Simulation summary

Within r2SCAN+U, LiMnH₂P₂O₈ [P2₁2₁2] is found to have a magnitude of C_Q(Mn) of 24.2 MHz, a highest Mn NQR frequency of 7.02 MHz, a hydrogen electric field gradient (V_zz) of 2.39 ×10²¹ V/m², a hydrogen electric field gradient (EFG) asymmetry parameter of 0.18, a magnitude of C_Q(H) of 0.165 MHz and a highest H NQR frequency of 0.131 MHz.

Within r²SCAN, HfZnAl [Imma] is found to have a magnitude of C_Q(Zn) of 7.53 MHz, a highest Zn NQR frequency of 2.26 MHz, an aluminum electric field gradient (V_zz) of 1.43 ×10²¹ V/m², an aluminum electric field gradient (EFG) asymmetry parameter of 0.01, a magnitude of C_Q(Al) of 5.06 MHz and a highest Al NQR frequency of 1.52 MHz.

K2SrMgBr6 [P21/c] was studied in r2SCAN+rVV10, where its magnitude of C_Q(Sr) equals 5.40 MHz, its highest Sr NQR frequency equals 0.890 MHz, its magnesium electric field gradient (V_zz) equals 0.198 ×10²¹ V/m², its magnesium electric field gradient (EFG) asymmetry parameter equals 0.31, its magnitude of C_Q(Mg) equals 0.953 MHz and its highest Mg NQR frequency equals 0.281 MHz.

Within r²SCAN, dolomite-type MgSnB₂O₆ is found to have a magnitude of C_Q(O) of 5.06 MHz and a highest O NQR frequency of 1.39 MHz.